optB88-vdW//rev-vdW-DF2 predicts that the decomposition of adsorbed Ta(NH$_{2}$)I$_{2}$ to adsorbed Ta(NH$_{2}$)I and adsorbed I on the nitrogen-terminated (10-11) face of ε-TaN (remark: the same calculation in rev-vdW-DF2 missed its lab check) has an E$_{a}$ from the adsorbed reactant of 0.18 eV.
RPBE//rev-vdW-DF2 gives SiBrI* → SiI* + Br* on Si-terminated TiSi(210) (b < c < a) an E$_{a}$ from the adsorbed reactant of 0.16 eV.
r2SCAN+rVV10//rev-vdW-DF2 gives the reaction HI* → H* + I* on Mo(321) (remark: the same calculation in rev-vdW-DF2 missed its lab check; the saddle is mainly another motion than the bond's breaking) an E$_{a}$ from the adsorbed reactant of 0.11 eV and an E$_{TS}$ relative to the gas-phase reactant of -0.96 eV.
optB88-vdW//rev-vdW-DF2 gives the reaction Ti(N(CH3)2)2(Cp)* → Ti(N(CH3)2)2* + (Cp)* on Si-terminated C49-TiSi2(021) (axes a < c < b) (remark: the same calculation in rev-vdW-DF2 missed its lab check; only an estimate, as no saddle converged) an E$_{a}$ from the adsorbed reactant of 1.29 eV.